Computed values

Nb6 Pd1 Sn1 (Cmmm); r2SCAN; electric field gradient Vzz at Pd: 1.31 ×10²¹ V/m²; Pd quadrupolar asymmetry parameter ηQ: 0.13; abs(CQ) for Pd: 20.9 MHz; highest pure quadrupole resonance frequency of palladium: 6.25 MHz; electric field gradient Vzz at Sn: 4.28 ×10²¹ V/m²; Sn quadrupolar asymmetry parameter ηQ: 0.19
P1 Sc4 Se2 Te1 (P2/m); r2SCAN; absorptive part ε2 of the interband dielectric function averaged from 800 to 2500 nm: 11
Ba2 Cr1 Mn1 O6 (C2/m); r²SCAN+U; net magnetization: 0.10 μB per atom
Cr3Si-type Nb₃Os; r2SCAN; modulus of elasticity in shear: 93.6 GPa; Young's modulus E: 248 GPa; Poisson's ratio: 0.33; density: 11.4 g/cc; bulk modulus: 237 GPa; A^U: 0.76 [expt.: density = 11.59 g/cm³]
C5 Mo1 Ti4 (R-3m); r2SCAN; interband contribution to ε2 at 3 eV: 23; interband contribution to ε2 at 5 eV: 12
C2 Cl1 Co1 Na3 O6 (Fd-3); HSE06; largest magnitude of the magnetisation integrated over one Co-centred atomic sphere: 2.66 μB
Cl5 Mn2 Na1 (Cmcm); r²SCAN+U+rVV10; mean Bader atomic volume of sodium: 10.1 Å^3; mean Bader atomic volume of manganese: 13.3 Å^3; mean Bader atomic volume of chlorine: 34.2 Å^3
FeRhAl2 (P4/mmm); r2SCAN; unscreened plasma energy of the conduction electrons: 2.97 eV; smallest principal value of unscreened ħω_p: 2.77 eV; lowest plasmon energy: 19.50 eV; −Re(ε)/Im(ε) at a wavelength of 633 nm: 0.14; opaque-surface solar absorptance α_sol: 46 %; visible transmittance T_vis at a film thickness of 10 nm: 29 %
Ba3 Ga2 Si1 Sn1 (Imm2); r2SCAN; bulk resistivity times mean free path along the axis where the product is largest: 367 ×10⁻¹⁶ Ω m²
O8 P2 Rb2 Ti1 (P-3); r2SCAN; average volume per atom: 16.0 A^3/atom
NiCoGeO4 (P4122); HSE06; calculated Eg^dir: 3.53 eV
Cu1 Ge4 Ni2 (R-3m); r2SCAN; occupation n_3d per Ni atom: 8.9; centre of gravity of the occupied Ni 3d states with respect to the Fermi energy: -2.66 eV; occupation n_3d per Cu atom: 9.7; centre of gravity of the occupied Cu 3d states with respect to the Fermi energy: -3.56 eV; occupation n_4s per Ge atom: 1.5; centre of gravity of the occupied Ge 4s states with respect to the Fermi energy: -8.86 eV